{"compound": "ordered Hf0.5Ti0.5Nb2MnP2", "space_group": "Pm", "method": "DFT-PBE", "remark": "doubtful: it includes the strain energy of another functional's geometry", "enthalpy of mixing ΔH_mix from the Pmn21 end members HfNb2MnP2 and TiNb2MnP2 [meV per atom]": 1.907}